r2SCAN meta-GGA predicts that trigonal titanium disulfide (TiS₂) (P3̄m1) (remark: doubtful) has a density of states within about 0.2 eV of the Fermi level of 0.089 states/eV per atom.
DFT (PBE) gives a sheet of WSTe (remark: doubtful) an ionization potential of 5.67 eV.